Computed values

PW91 gives cubic Au2S (space group Pn-3m, cubic) (-1% biaxial strain in the (001) plane) a strain energy per atom of 0.357 meV/atom and an average in-plane stress (tensile positive) of -0.208 GPa.